Computed values

r²SCAN+rVV10 run on TlSbP₂S₆ [#4] finished: modulus of rigidity = 11 GPa, Young's modulus E = 28 GPa
r²SCAN+U run on CoCN2 [P63/mmc] finished: modulus of rigidity = 37 GPa, Young's modulus E = 101 GPa
r2SCAN run on Ir₈SiAs₂₃ [#6] finished: modulus of rigidity = 91 GPa, Young's modulus E = 226 GPa
r²SCAN+rVV10 run on SbB3O6 [C2] finished: modulus of rigidity = 44 GPa, Young's modulus E = 108 GPa
r2SCAN run on Fe₆CoIn [#123] finished: modulus of rigidity = 81 GPa, Young's modulus E = 208 GPa
r2SCAN run on Ti₂V₃C₄ [#12] finished: modulus of rigidity = 159 GPa, Young's modulus E = 389 GPa
r2SCAN run on LiSrP [#194] finished: modulus of rigidity = 40 GPa, Young's modulus E = 93 GPa
r²SCAN+rVV10 run on K₃Au₃Sb₂ [#166] finished: modulus of rigidity = 12 GPa, Young's modulus E = 31 GPa
r2SCAN run on CaNi5Si3 [Pnma] finished: modulus of rigidity = 67 GPa, Young's modulus E = 175 GPa
r2SCAN run on Ti3Ta3N [Fd-3m] finished: modulus of rigidity = 52 GPa, Young's modulus E = 141 GPa
r²SCAN+rVV10 run on PbMg₂F₆ [#162] finished: modulus of rigidity = 31 GPa, Young's modulus E = 81 GPa
r2SCAN run on CuAg₅ [#123] finished: modulus of rigidity = 31 GPa, Young's modulus E = 84 GPa
r²SCAN+rVV10 run on FeB-type hafnium monosilicide finished: modulus of rigidity = 106 GPa, Young's modulus E = 261 GPa
LDA run on A15 niobium-tin [#223] finished: modulus of rigidity = 39 GPa, Young's modulus E = 109 GPa; vs expt.: Young's modulus 130 GPa (A15, polycrystal, 300 K, reacted layer, about 1-2 at.% Cu, slightly Sn-poor, vibrating reed)
r2SCAN run on V₂MnSi₆ [#21] finished: modulus of rigidity = 161 GPa, Young's modulus E = 373 GPa
r²SCAN+rVV10 run on In₂TeSe₄ [#87] finished: modulus of rigidity = 18 GPa, Young's modulus E = 44 GPa
PBEsol run on YW15Rh48 [Fmm2] finished: modulus of rigidity = 154 GPa, Young's modulus E = 395 GPa
r2SCAN run on CaRh₂Sn₂ [#129] finished: modulus of rigidity = 25 GPa, Young's modulus E = 69 GPa
r2SCAN run on Ba₃Au₄Ge₄ [#71] finished: modulus of rigidity = 26 GPa, Young's modulus E = 68 GPa
r2SCAN run on TcFe₅Ga₄ [#47] finished: modulus of rigidity = 53 GPa, Young's modulus E = 142 GPa
r²SCAN+rVV10 run on Nd₆OsTe₂ [#189] finished: modulus of rigidity = 28 GPa, Young's modulus E = 73 GPa
r2SCAN run on SrMgH4 [Cmc21] finished: modulus of rigidity = 29 GPa, Young's modulus E = 70 GPa
r2SCAN run on LaRhH [#63] finished: modulus of rigidity = 30 GPa, Young's modulus E = 81 GPa
r2SCAN run on MoSi [#198] finished: modulus of rigidity = 128 GPa, Young's modulus E = 322 GPa